hybrid DFT (HSE06) predicts that the (001) surface of CuZn2GaS4 in I-42m (ending in half a plane of Zn over 2 S, from the bulk band edges) has an ionization energy of 5.65 eV.
PBE0 predicts that Lu on Hf's site next to N on O's site in monoclinic HfO2 in P21/c (remark: the host may rearrange around Lu_Hf–N_O(+1)) has a binding energy (positive if they attract) (Lu_Hf(-1) + N_O(+2) → Lu_Hf–N_O(+1)) of 0.61 eV.
r²SCAN+rVV10 with HSE06 band edges predicts that a terbium-on-dysprosium antisite defect in Cs₃Tb₂DyS₆ in No. 12 has a unpaired electrons outside 4f shells (charge +1) of 1 and a unpaired electrons outside 4f shells (charge 0) of 0.00.
hybrid DFT (HSE06) gives F on Te's site in Sc2TeSe2 in Immm a transition level above valence band (+1/0) of 1.32 eV and a transition level below conduction band (+1/0) of 0.02 eV.
r²SCAN with HSE06 band edges predicts that sulfur-site oxygen in arsenopyrite-type FeSbS has a unpaired electrons (charge +2) of 2, a unpaired electrons (charge +1) of 1, a unpaired electrons (charge 0) of 0.00 and a unpaired electrons (charge -1) of 1.
r²SCAN+rVV10 gives the (110) surface of Rb2PuCl5 in Pnma (ending in Cl over Cl) an outer atoms move out from slab middle (Cl) of -0.39 Å.
r²SCAN with HSE06 band edges gives indium-site tin in In₆TeO₁₂ in No. 148 a transition level above valence band (+1/0) of 2.86 eV and a transition level below conduction band (+1/0) of 0.01 eV.
hybrid DFT (HSE06) gives scheelite-type NaReO₄(001) surface (terminated by 2 O over NaRe, from the bulk band edges) an ionization energy of 9.20 eV.
r²SCAN with HSE06 band edges predicts that yttrium-site titanium in beta-YF₃ has a zero phonon line (electron capture at charge +1) of 5.62 eV, a relaxation energy (electron capture at charge +1) of 1.77 eV, a mean phonon energy (electron capture at charge +1) of 56 meV, a lower bound on the Huang Rhys factor (electron capture at charge +1) of 31.7, a classical barrier to nonradiative capture (electron capture at charge +1) of 2.09 eV and an emission peak if radiative (electron capture at charge +1) of 3.85 eV.
r²SCAN with HSE06 band edges gives aluminum-site silicon in Cu₂Al₂TeSe₃ in No. 5 (in the growth that favours it most) a formation energy with Fermi level in mid gap of 1.10 eV.
DFT (r2SCAN) gives the (001) surface of TaNb4Mo5 in P4/mmm (ending in half a plane of Nb over Mo and Ta and, on the other side, ending in half a plane of Nb over Mo, Nb, Mo, Nb, Mo and Nb) a mean surface energy of 3.40 J/m² and a mean tensile surface stress averaged over directions of 2.4 N/m.
hybrid DFT (HSE06) predicts that AgZnInTe₃(010) surface in No. 8 (terminated by AgZnInTe₃ over AgZnInTe₃, from the bulk band edges) has an ionization energy of 5.21 eV.